Simulation summary

crystal, system, functional, remark, "removal energy (at the easiest site found, with any ligands taken from the surface) [eV]"
NH2-functionalized reconstructed α-cristobalite SiO2(101) after adsorbing 4.9 HCl per square nanometre, "removal of one surface atom as H2O(g), 1.63 nm^2 surface supercell", rev-vdW-DF2//r2SCAN+rVV10, "not checked against measurements; an upper bound; the surface is metastable, as it has a lower form", 5.57